{"compound": "Au4Zn3", "space_group": "Im-3m, no. 229", "method": "DFT-r2SCAN", "calculated SOC-corrected band gap [eV]": 0.00}
{"compound": "Ta6CrRu5", "space_group": "Cmmm", "method": "DFT-r2SCAN", "calculated SOC-corrected band gap [eV]": 0.00}
{"compound": "MgHfAu2", "space_group": "P4/mmm", "method": "DFT-r2SCAN", "calculated SOC-corrected band gap [eV]": 0.00}
{"compound": "Hf2TiNi4As4", "space_group": "Pm, no. 6", "method": "DFT-HSE06", "calculated SOC-corrected band gap [eV]": 0.00}
{"compound": "Ti3V3Pt2", "space_group": "Pmm2, no. 25", "method": "DFT-r2SCAN", "calculated SOC-corrected band gap [eV]": 0.00}
{"compound": "L12 Co3Pt", "method": "DFT-r2SCAN", "calculated SOC-corrected band gap [eV]": 0.00}
{"compound": "β-PbO2", "space_group": "P42/mnm, no. 136", "method": "DFT-HSE06", "calculated SOC-corrected band gap [eV]": 0.00, "lab value": "optical gap 1.7 eV (β)"}
{"compound": "Pt2NbGa", "space_group": "P63/mmc, no. 194", "method": "DFT-r2SCAN", "calculated SOC-corrected band gap [eV]": 0.00}
{"compound": "Sc3IrAl3Si2", "space_group": "P-62m, no. 189", "method": "DFT-r2SCAN", "calculated SOC-corrected band gap [eV]": 0.00}
{"compound": "Y4SiTeS2", "space_group": "P2/m, no. 10", "method": "DFT-HSE06", "calculated SOC-corrected band gap [eV]": 0.00}
{"compound": "GaGe2Bi", "space_group": "I-42d", "method": "r2SCAN+rVV10", "calculated SOC-corrected band gap [eV]": 0.00}
{"compound": "KRhUSe3", "space_group": "Cmcm", "method": "r2SCAN+rVV10", "calculated SOC-corrected band gap [eV]": 0.00}
{"compound": "YZnSn", "space_group": "P63/mmc, no. 194", "method": "DFT-r2SCAN", "calculated SOC-corrected band gap [eV]": 0.00}
{"compound": "Ra2Cu3O4Cl2", "space_group": "I4/mmm, no. 139", "method": "DFT-r2SCAN", "calculated SOC-corrected band gap [eV]": 0.00}
{"compound": "AcReN2H", "space_group": "P4/mmm, no. 123", "method": "DFT-r2SCAN", "calculated SOC-corrected band gap [eV]": 0.00}
{"compound": "Y4SnTe3", "space_group": "Cmmm, no. 65", "method": "r2SCAN+rVV10", "calculated SOC-corrected band gap [eV]": 0.00}
{"compound": "Ir2PdAl3", "space_group": "P4/mmm, no. 123", "method": "DFT-r2SCAN", "calculated SOC-corrected band gap [eV]": 0.00}
{"compound": "Zr3RhPt2Zn2Al", "space_group": "Amm2, no. 38", "method": "DFT-r2SCAN", "calculated SOC-corrected band gap [eV]": 0.00}
{"compound": "Bi2In2Te5", "space_group": "P-3m1, no. 164", "method": "DFT-HSE06", "calculated SOC-corrected band gap [eV]": 0.00}
{"compound": "Al2Hf5N3", "space_group": "R-3m, no. 166", "method": "DFT-r2SCAN", "calculated SOC-corrected band gap [eV]": 0.00}
{"compound": "MnCu3Au12", "space_group": "P4/mmm, no. 123", "method": "DFT-r2SCAN", "calculated SOC-corrected band gap [eV]": 0.00}
{"compound": "LaIr3P2", "space_group": "C2/m, no. 12", "method": "DFT-r2SCAN", "calculated SOC-corrected band gap [eV]": 0.00}
{"compound": "CsIrO3", "space_group": "P63/mmc, no. 194", "method": "DFT-HSE06", "calculated SOC-corrected band gap [eV]": 0.00}
{"compound": "La6IrPt3", "space_group": "P21/c, no. 14", "method": "DFT-r2SCAN", "calculated SOC-corrected band gap [eV]": 0.00}
{"compound": "HfMn3", "space_group": "P3m1", "method": "DFT-r2SCAN", "calculated SOC-corrected band gap [eV]": 0.00}
{"compound": "CsCdAmTe3", "space_group": "Cmcm, no. 63", "method": "r2SCAN+rVV10", "calculated SOC-corrected band gap [eV]": 0.00}
{"compound": "Mg2RhBi", "space_group": "P4/mmm", "method": "DFT-HSE06", "calculated SOC-corrected band gap [eV]": 0.00}
{"compound": "Hf3VPd12", "space_group": "P4/mmm", "method": "DFT-r2SCAN", "calculated SOC-corrected band gap [eV]": 0.00}
{"compound": "MgAu2Bi", "space_group": "P4/mmm, no. 123", "method": "DFT-r2SCAN", "calculated SOC-corrected band gap [eV]": 0.00}
{"compound": "PaPu2ZrN4", "space_group": "P2/m, no. 10", "method": "DFT-r2SCAN", "calculated SOC-corrected band gap [eV]": 0.00}
{"compound": "SrNi2Sb2", "space_group": "I4/mmm, no. 139", "method": "DFT-HSE06", "calculated SOC-corrected band gap [eV]": 0.00}
{"compound": "Y3AuC2", "space_group": "P63/mmc, no. 194", "method": "DFT-r2SCAN", "calculated SOC-corrected band gap [eV]": 0.00}